Calculated properties

polar orthorhombic (Pca21) Hf0.5Zr0.5O2 with La on 3.12% of the cation sites and H on 1.56% of the anion sites, stress-free, one quasi-random Zr16Hf15LaO63H cell, uniform polarization reversal through the tetragonal structure
functional: GGA-PBEsol
remark: not checked against measurements
polarisation switching barrier: 58.8 meV per formula unit
reaction energy of polarization switching, E_final − E_initial, without dopant rearrangement: 13.1 meV per formula unit
Ps = ΔP/2 along the c axis: 51.7 μC/cm²

HCOOH adsorbed on Mo(321) precovered with 7.2 Cl per nm², 1.11 nm² cell
functional: optB88-vdW//rev-vdW-DF2
remark: the same calculation in rev-vdW-DF2 missed its lab check on clean surfaces; the layer rearranges into a higher form than its reference, and a lower one may exist
adsorption energy (negative values indicate binding): -1.01 eV
adsorption energy relative to that on the clean surface (positive = destabilized): 0.75 eV

Zr4Al3 (P6/mmm), interstitial O atom paired with a Zr vacancy, vacancy on the 2d Zr site
functional: r²SCAN + defect scattering theory
remark: not checked against measurements; only metastable, as the same atoms are lower as a pair
orientationally averaged specific residual resistivity (dilute limit): 49.8 μΩ cm per at.%
dilute-limit defect resistivity per at.% for current along a: 63.3 μΩ cm per at.%
c-axis residual resistivity per atomic percent in the dilute limit: 22.8 μΩ cm per at.%

cadmium telluride (CdTe) (F-43m), in shear on (001) along [110], other stresses relaxed
functional: r²SCAN
volumetric strain at a shear strain of 21%: -1.5 %
volumetric strain at a shear strain of 24.5%: -2.0 %
volumetric strain at a shear strain of 28%: -2.6 %
volumetric strain at a shear strain of 31.5%: -3.1 %
volumetric strain at a shear strain of 33.7%: -3.0 %
volumetric strain at a shear strain of 35%: -3.2 %

Al(CH3)2I adsorbed on Al/Cu-terminated η2-CuAl(001) (axes b < c < a)
functional: rev-vdW-DF2
remark: this method missed its lab check on binding energies
ΔG_ads (harmonic approximation, 200 °C, 10 Pa): -0.32 eV
ΔG_ads (harmonic approximation, 300 °C, 10 Pa): -0.03 eV
ΔG_ads (harmonic approximation, 400 °C, 10 Pa): 0.25 eV

the gas-phase dissociative ionization e⁻ + AlMe3(py) → AlMe3⁺ + pyridine + 2 e⁻, py: pyridine
functional: CCSD(T)//ωB97X-D3(BJ)
remark: not checked against measurements
thermochemical threshold at 0 K: 10.12 eV

La on Pd's site in amorphous Pd80Si20, mean over sites
functional: RPBE on r²SCAN geometries
remark: not checked against measurements; a learned potential made the glass
substitution energy relative to bulk La and bulk Pd: -1.06 eV

interstitially incorporated Ge in amorphous Ta2O5, charge 0, mean over cells' lowest sites
functional: r²SCAN+rVV10 on r²SCAN geometries
remark: not checked against measurements; a learned potential made the glass; the glass settled further in some cells
solution energy relative to bulk Ge: 1.80 eV
solution energy relative to an isolated Ge atom: -2.26 eV

HfO2 (Pca21), In on Hf's site, charge 0, spin 1/2, about C1 symmetry, nucleus: O with 3 Hf at 2.05 to 2.15 Å, 4.92 Å from the atom with the most spin
functional: HSE
remark: a lower, rearranged state exists; the electron may be partly the host's own
smallest-magnitude principal value of the ¹⁷O hyperfine tensor: 0.70 MHz
principal component of A(¹⁷O) with the second-largest magnitude: 0.85 MHz
¹⁷O principal hyperfine coupling constant (largest in magnitude): -11.5 MHz
A_iso^core(¹⁷O): 3.38 MHz

hexagonal lanthanum oxide (P-3m1), Co substitutional on La
functional: HSE
remark: a further charge may be stable; this method missed its lab check
lowest stable charge state: -3 e

C on Si's site near the interface of Al2O3 on 4H-SiC(0001), 1.0 Å into the 4H-SiC from interface 1, the Si face, (0001), of 4H-SiC against Al2O3, at a site bonded to 3 C + 1 O
functional: HSE
remark: one site in one model
net magnetic moment (spin only) in charge state 0: 0.00 μB
d_min of the C atom (bond to O, q = 0): 1.422 Å
intrinsic atomic orbital charge, C atom, q = 0: 0.29 e

ligand redistribution ReF6(g) + Al(CH3)2Cl(g) → ReClF5(g) + Al(CH3)2F(g)
functional: ωB97X-D3(BJ)
transition-state entropy at 298 K and 1 bar (relative to the separated reactants, doublet path, step 2 of 2): -184.9 J/(mol K)
zero-point contribution to the transition-state enthalpy (relative to the separated reactants, doublet path, step 2 of 2): 7.6 kJ/mol

oxygen-vacancy–sulfur complex near the interface of an amorphous HfO2 film on amorphous In2O3, 5.4 Å into the amorphous HfO2 from interface 1
functional: HISS
remark: one site in one model; a metastable level in HSE06; includes a wider rearrangement of the stack; an unsure charge correction; the same calculation in HSE06 missed its lab check
trap energy ET − EV for the +3/+2 transition, with respect to the a-In2O3 valence band: 1.73 eV

monoclinic zirconia (P2_1/c), Ca substitutional on Zr paired with an O vacancy, charge -1, spin 1/2, on the O site with 3 Zr at a mean 2.09 Å, about C1 symmetry, nucleus: Zr with 6 O at 2.05 to 2.27 Å, 3.48 Å from the atom with the most spin
functional: r²SCAN on HSE06 geometries
remark: not checked against measurements
⁹¹Zr nuclear quadrupole coupling constant (NQCC): -46.0 MHz

amorphous indium gallium zinc oxide with an atomic ratio of In:Ga:Zn = 2:1:3, Ga atom (bonded to 4 O; to 5 O without the defect; 3.36 Å from the defect) at an O vacancy (charge 0; the missing O was bonded to 3 In and 1 Zn; nearest metals In at 2.2 Å, In at 2.3 Å, Zn at 2.4 Å, Zn at 3.2 Å and Zn at 3.2 Å)
functional: r²SCAN
remark: not checked against measurements; a learned potential made the glass; it may ionize in a larger cell; includes a lasting rearrangement of the glass; with the core hole its sign may differ
Ga 1s binding energy shift without final-state effects, relative to the Ga average in the defect-free film: 0.37 eV
Ga 1s BE shift (initial state only, same atom, defective minus pristine): 0.48 eV

amorphous In-Ga oxide (In:Ga = 2:1), O atom (neighbours Ga at 1.97 Å (which has 4 O), Ga at 2.10 Å (5 O), In at 2.12 Å (6 O), In at 2.23 Å (7 O); 1.89 Å from the defect) at an O vacancy (charge +2; the missing O was bonded to 2 In and 1 Ga; nearest metals Ga at 2.0 Å, In at 2.3 Å, In at 2.5 Å, Ga at 2.7 Å and In at 3.0 Å)
functional: r²SCAN with a full core hole
remark: such values missed their lab check; a learned potential made the glass
O K-edge absorption onset shift relative to the same atom without the defect: 0.68 eV
E_centroid(with defect) − E_centroid(without defect) for the same atom's O K-edge absorption: -0.81 eV

the reaction AlH2(Cp)* → AlH(Cp)* + H* on Al/Rh-terminated RhAl(110)
functional: optB88-vdW//rev-vdW-DF2
remark: the same calculation in rev-vdW-DF2 missed its lab check; an adsorbate's ring lies on the surface, and has nearly left its metal
intrinsic activation energy of the surface step, from the adsorbed reactant: 0.07 eV

amorphous In-Ga oxide (In:Ga = 3:1), In atom (bonded to 5 O; to 6 O without the defect; 3.38 Å from the defect) at interstitial H (charge -1; as a hydroxyl; nearest metals In at 2.3 Å, In at 2.4 Å, In at 2.7 Å, In at 2.9 Å and In at 2.9 Å)
functional: r²SCAN
remark: not checked against measurements; a learned potential made the glass; metals trap two of the electrons, and in HSE06 such forms are almost never as stable as charge +1; without the cell's charged background, about 0.2 eV higher per unit of positive charge; with the core hole its sign may differ
In 1s binding energy shift without final-state effects, relative to the In average in the defect-free film: 0.23 eV
In 1s BE shift (initial state only, same atom, defective minus pristine): 0.36 eV

OH-terminated amorphous InGaZnO4 (6.9 OH nm⁻²), reaction OH* + NH3 → NH2* + H2O (surface group's replacement), 1.16 nm² cell
functional: RPBE//r²SCAN+rVV10
remark: not checked against measurements; a higher saddle may lie on the way; one patch of a glass that a learned potential made; the barrier may be largely the molecule's release from another site
Ea (from the adsorbed state): 0.98 eV
TS energy relative to isolated reactants: 0.56 eV
reverse energy barrier from the product state before desorption: 0.63 eV
overall energy barrier including desorption (largest rise from any state to a subsequent one): 0.98 eV

amorphous indium zinc oxide with an atomic In:Zn ratio of 1:5, O atom (neighbours Zn at 1.95 Å (which has 4 O), Zn at 1.98 Å (4 O), In at 2.13 Å (5 O), In at 2.28 Å (5 O); 2.48 Å from the defect) at an O vacancy (charge 0; the missing O was bonded to 2 In and 2 Zn; nearest metals Zn at 1.7 Å, In at 1.9 Å, In at 2.3 Å, Zn at 2.3 Å and Zn at 2.9 Å), 1 eV broadening, energy scale calibrated to ZnO's measured peak
functional: r²SCAN with half a core hole
remark: not checked against measurements; a learned potential made the glass; it may ionize in a larger cell
O K-edge absorption cross section at the 1st of 3 peaks: 1.05 Mb
O K-edge XAS intensity at the top of peak 2 of 3 (as a cross section): 0.76 Mb
O K-edge absorption cross section at the 3rd of 3 peaks: 0.55 Mb

the reaction Ni(EtCp)2(g) + 14 O2(g) → Ni(s) + 14 CO2(g) + 9 H2(g)
functional: rev-vdW-DF2
remark: this method missed its lab check, putting depositions too far uphill
ΔE_elec of reaction: -55.26 eV
thermodynamic driving force as ΔG of reaction at 200 °C, each gas at 1 bar: -60.59 eV
thermodynamic driving force as ΔG of reaction at 300 °C, each gas at 1 bar: -61.45 eV
thermodynamic driving force as ΔG of reaction at 400 °C, each gas at 1 bar: -62.33 eV

pristine β-Si3N4(0001), surface Si atom (bonded to 3 N, and to C of the adsorbate; 0.2 Å below the adsorbate-free surface's top heavy atom; one of 3 alike) beside reacted AlEt3 (split into Al (on N) and 3 × C2H5 (on Si)), coverage 0.67 per nm²
functional: r²SCAN+rVV10
remark: the surface is metastable, as it has a lower form; other products may be lower
min. Si-N bond distance: 1.73 Å
distance from Si to its farthest bonded N neighbor: 1.79 Å
surface–adsorbate Si–C bond length: 1.88 Å

amorphous indium gallium zinc oxide with an atomic ratio of In:Ga:Zn = 1:2:1, Ga atom (neighbours O at 1.87, 1.88, 2.12 and 2.16 Å; H at 1.59 Å; nearest metal Zn at 3.00 Å; 1.59 Å from the defect) at an O vacancy holding one H (charge +1; as H on metal; the missing O was bonded to 1 In and 2 Ga; nearest metals Ga at 1.8 Å, In at 2.3 Å, Zn at 2.8 Å, Zn at 2.8 Å and Zn at 3.1 Å)
functional: HSE06 ΔSCF on r²SCAN geometries
remark: not checked against measurements; a learned potential made the glass; without the cell's charged background, about 0.2 eV higher per unit of positive charge
ΔEB(Ga 2p) with respect to the pristine-film Ga average: -0.05 eV

ditantalum nitride (Ta2N) (P-31m), vanadium hopping between interstitial positions
functional: optB86b-vdW on r²SCAN geometries
remark: not checked against measurements
migration energy in the (001) plane: 0.61 eV
activation energy for migration in three dimensions: 0.79 eV
solution energy at the highest saddle point, relative to bulk V: 7.01 eV